## ZnSiN2 (R3m)
PBEsol+U results
mean electron mass: 0.26 m_e